First-principles data

Ag2PbSe2 in P-3m1 was studied in BLYP, where its mean electron mass equals 0.14 m_e.